Simulation summary

We ran r2SCAN on the (110) surface of tetragonal ordered CsBr0.5I0.5 (P4/mmm, #123) (9.3-Å-thick slab) and found that its theoretical Eg (direct) is 4.276 eV.
We ran PBE on monoclinic InGaAlBSb4 (Cm, #8) and found that its V/N is 28.4 Å3/atom.